We ran r2SCAN+rVV10 on one Cl2 molecule in GeS2 (amorphous) (guest at the saddle point, in the migration bottleneck of one glass model, centred 1.91 Å from the nearest atom before gas insertion, tightest contact Cl to S 3.06 Å) (remark: a learned potential made the glass; for the intact gas, which may also react with the glass) and found that its maximum guest harmonic frequency in the frozen-host approximation is 520 cm^-1, its 2nd highest harmonic vibrational wavenumber of the guest in the rigid glass is 150 cm^-1, its rigid-host harmonic frequency ω of guest mode 3 (in descending order of frequency) is 120 cm^-1, its harmonic wavenumber ν̃ of the 4th highest guest mode in a rigid glass matrix is 90 cm^-1 and its harmonic wavenumber ν̃ of the 5th highest guest mode in a rigid glass matrix is 80 cm^-1.